First-principles data

Crystal	Case	Method	Remark	High-frequency dielectric constant perpendicular to the c axis	εzz^∞ (z ∥ c)
Zn/Zr co-substituted wurtzite AlN with cation-site fractions of 16.7% Zn and 16.7% Zr	(0001) film, in-plane biaxial strain -3%, a single quasi-random Al₃₂Zn₈Zr₈N₄₈ configuration	DFT-r2SCAN	the same calculation in r2SCAN+rVV10 missed its lab check	5.22	5.44
Ga-substituted wurtzite Al₀.₆₇Sc₀.₃₃N (50% cation-site substitution)	zero stress, one Ga₂₄Sc₁₆Al₈N₄₈ special quasirandom structure (SQS)	DFT-PBEsol	the same calculation in r2SCAN+rVV10 missed its lab check	6.01	6.26
Cd-substituted wurtzite ZnO (50% cation-site substitution)	zero stress, one Zn₂₄Cd₂₄O₄₈ special quasirandom structure (SQS)	DFT-r2SCAN	the same calculation in r2SCAN+rVV10 missed its lab check; the gap is narrow, which makes responses unsure	5.77	5.64
Ca/V co-substituted wurtzite AlN with cation-site fractions of 33.3% Ca and 16.7% V	zero stress, one Al₂₄Ca₁₆V₈N₄₈ special quasirandom structure (SQS)	r²SCAN+rVV10	this method missed its lab check	5.86	5.97
Lu-substituted wurtzite Al₀.₈₃Sc₀.₁₇N (12.5% cation-site substitution)	zero stress, one Al₃₄Sc₈Lu₆N₄₈ special quasirandom structure (SQS)	DFT-r2SCAN	the same calculation in r2SCAN+rVV10 missed its lab check	4.87	5.11
Be/Si co-substituted wurtzite AlN with cation-site fractions of 4.17% Be and 4.17% Si	zero stress, one Al₄₄Be₂Si₂N₄₈ special quasirandom structure (SQS)	DFT-r2SCAN	the same calculation in r2SCAN+rVV10 missed its lab check	4.19	4.39
Mg/W co-substituted wurtzite AlN with cation-site fractions of 25% Mg and 8.33% W	zero stress, one Al₃₂Mg₁₂W₄N₄₈ special quasirandom structure (SQS)	DFT-HSE06	the same calculation in r2SCAN+rVV10 missed its lab check	4.62	4.85
Ca/Si co-substituted wurtzite AlN with cation-site fractions of 8.33% Ca and 8.33% Si	(0001) film, in-plane biaxial strain -1%, a single quasi-random Al₄₀Ca₄Si₄N₄₈ configuration	DFT-r2SCAN	the same calculation in r2SCAN+rVV10 missed its lab check	4.31	4.51
Na/Sc co-substituted wurtzite ZnO with cation-site fractions of 4.17% Na and 4.17% Sc	zero stress, one Zn₄₄Na₂Sc₂O₄₈ special quasirandom structure (SQS)	DFT (LDA)	the same calculation in r2SCAN+rVV10 missed its lab check	4.74	4.82
wurtzite GaN with Gd on 8.33% of the cation sites	(0001) film at +3% biaxial strain, one quasi-random Ga44Gd4N48 cell	DFT-r2SCAN	the same calculation in r2SCAN+rVV10 missed its lab check	5.91	5.86
Zn/Ti co-substituted wurtzite AlN with cation-site fractions of 8.33% Zn and 8.33% Ti	(0001) film, in-plane biaxial strain -2%, a single quasi-random Al₄₀Zn₄Ti₄N₄₈ configuration	DFT-r2SCAN	the same calculation in r2SCAN+rVV10 missed its lab check	4.65	5.07
Er-substituted wurtzite AlN (8.33% cation-site substitution)	zero stress, one Al₄₄Er₄N₄₈ special quasirandom structure (SQS)	DFT (LDA)	the same calculation in r2SCAN+rVV10 missed its lab check	4.75	4.95
wurtzite Al0.75Sc0.25N with Gd on 16.7% of the cation sites	stress-free, one quasi-random Al28Sc12Gd8N48 cell	DFT-r2SCAN	the same calculation in r2SCAN+rVV10 missed its lab check	5.34	5.51
Zr-substituted wurtzite Al₀.₇₅Sc₀.₂₅N (cation-site fraction 6.25%) with compensating cation vacancies (cation-site fraction 2.08%)	(0001) film, in-plane biaxial strain +2%, a single quasi-random Al₃₂Sc₁₂Zr₃N₄₈ configuration	r²SCAN+rVV10	this method missed its lab check	5.08	5.41
wurtzite AlN with oxygen substituted on 6.25% of anion sites and a compensating cation-vacancy concentration of 2.08% of cation sites	film orientation: (0001), biaxial strain: -1%, cell: Al₄₇N₄₅O₃	DFT-PBEsol	the same calculation in r2SCAN+rVV10 missed its lab check	4.40	4.63
Li/P co-substituted wurtzite GaN with cation-site fractions of 8.33% Li and 8.33% P	zero stress, one Ga₄₀Li₄P₄N₄₈ special quasirandom structure (SQS)	DFT-HSE06	the same calculation in r2SCAN+rVV10 missed its lab check	5.03	5.19
Sb-substituted wurtzite GaN (8.33% cation-site substitution)	zero stress, one Ga₄₄Sb₄N₄₈ special quasirandom structure (SQS)	DFT-PBEsol	the same calculation in r2SCAN+rVV10 missed its lab check; the gap is narrow, which makes responses unsure	6.80	7.16
wurtzite GaN with Sc on 8.33% of the cation sites	(0001) film at +1% biaxial strain, one quasi-random Ga44Sc4N48 cell	DFT-PBEsol	the same calculation in r2SCAN+rVV10 missed its lab check	6.04	6.17
Mg/Si co-substituted wurtzite AlN with cation-site fractions of 8.33% Mg and 8.33% Si	(0001) film, in-plane biaxial strain +3%, a single quasi-random Al₄₀Mg₄Si₄N₄₈ configuration	r²SCAN+rVV10	this method missed its lab check	4.31	4.46
Y-substituted wurtzite GaN (8.33% cation-site substitution)	(0001) film, in-plane biaxial strain -3%, a single quasi-random Ga₄₄Y₄N₄₈ configuration	DFT-r2SCAN	the same calculation in r2SCAN+rVV10 missed its lab check	5.41	5.77
Li/B co-substituted wurtzite ZnO with cation-site fractions of 4.17% Li and 4.17% B	zero stress, one Zn₄₄Li₂B₂O₄₈ special quasirandom structure (SQS)	r²SCAN+rVV10	this method missed its lab check	4.22	4.28
wurtzite AlN with Y on 8.33% of the cation sites	(0001) film at 0% biaxial strain, one quasi-random Al44Y4N48 cell	r²SCAN+rVV10	this method missed its lab check	4.46	4.63
Sr/Ti co-substituted wurtzite GaN with cation-site fractions of 4.17% Sr and 4.17% Ti	zero stress, one Ga₄₄Sr₂Ti₂N₄₈ special quasirandom structure (SQS)	DFT-PBEsol	the same calculation in r2SCAN+rVV10 missed its lab check	6.13	6.35
Zn/Ti co-substituted wurtzite Al₀.₆₇Sc₀.₃₃N with cation-site fractions of 4.17% Zn and 4.17% Ti	zero stress, one Al₂₈Sc₁₆Ti₂Zn₂N₄₈ special quasirandom structure (SQS)	DFT-PBEsol	the same calculation in r2SCAN+rVV10 missed its lab check	5.67	6.09